DFT (r2SCAN) predicts that In24Sn5 in I-43m, cubic has a ρ of 7.11 g/cm^3, an E_coh of 2.49 eV atom⁻¹ and a density of states at the Fermi level of 0.47 per eV per atom.
r2SCAN+rVV10 predicts that chalcopyrite AgGaSe2 has a ρ of 5.69 g/cm^3, a decomposition energy (negative if stable) of -28 meV atom⁻¹ and an E_coh of 3.42 eV atom⁻¹. Experiment gives AgGaSe2 (I-42d) a density of 5.84 g/cm³ (chalcopyrite, X-ray) and a cohesive energy of 3.651 eV per atom (mass spectrometry).
DFT (r2SCAN) gives NaGe3P3 in Pmc21, orthorhombic a ρ of 3.48 g/cm^3, a decomposition energy (negative if stable) of -20 meV atom⁻¹ and an E_coh of 3.49 eV atom⁻¹.
r2SCAN+rVV10 gives As in I213, cubic a ρ of 5.30 g/cm^3, a decomposition energy (negative if stable) of 37 meV atom⁻¹ and an E_coh of 3.02 eV atom⁻¹. In the lab, As (R-3m) shows a density of 5.776 g/cm³ (298 K, X-ray) and a cohesive energy of 302.5 kJ/mol, or 3.135 eV per atom.
DFT (r2SCAN) gives Ag4HfTe4 in Pbam, orthorhombic a ρ of 7.56 g/cm^3, a decomposition energy (negative if stable) of 80 meV atom⁻¹ and an E_coh of 3.31 eV atom⁻¹.
r2SCAN+rVV10 predicts that orthorhombic SiS2 has a ρ of 2.10 g/cm^3, a decomposition energy (negative if stable) of 7 meV atom⁻¹ and an E_coh of 4.40 eV atom⁻¹. In experiments on it, the density is 2.02 g/cm³ (orthorhombic) and the cohesive energy is 4.21 eV per atom (heats of formation).
DFT (r2SCAN) predicts that Cs3YF6 in I4/mmm, tetragonal has a ρ of 3.95 g/cm^3, a decomposition energy (negative if stable) of 82 meV atom⁻¹ and an E_coh of 4.64 eV atom⁻¹.
DFT (r2SCAN) predicts that HfWN2 in Pnma, orthorhombic has a ρ of 14.89 g/cm^3, a decomposition energy (negative if stable) of 147 meV atom⁻¹, an E_coh of 7.13 eV atom⁻¹ and a density of states at the Fermi level of 0.26 per eV per atom.
DFT (r2SCAN) gives Ba3Si2As4 in C2/c, monoclinic a ρ of 4.61 g/cm^3, a decomposition energy (negative if stable) of -14 meV atom⁻¹ and an E_coh of 3.98 eV atom⁻¹.
DFT (r2SCAN) gives Y3Fe2Si3 in Cmcm, orthorhombic a ρ of 5.09 g/cm^3, a decomposition energy (negative if stable) of 39 meV atom⁻¹, an E_coh of 5.10 eV atom⁻¹ and a density of states at the Fermi level of 0.38 per eV per atom.
r2SCAN+U gives orthorhombic MgSiO3 perovskite a ρ of 4.10 g/cm^3 and a decomposition energy (negative if stable) of 201 meV atom⁻¹. In the lab, it shows a density of 4.098 g/cm³ (distorted perovskite).
DFT (r2SCAN) gives NaMgBO3 in C2/c, monoclinic a ρ of 2.97 g/cm^3, a decomposition energy (negative if stable) of -5 meV atom⁻¹ and an E_coh of 5.54 eV atom⁻¹.